DFT results

formula; theory; shortest C-Ni distance (adsorbate C, surface Ni) [Å]; max. C-C bond length (adsorbate) [Å]
cyclo[C(CH2CH3)CH2CH2CH2CH] adsorbed on Ni(111); rev-vdW-DF2; 2.04; 1.54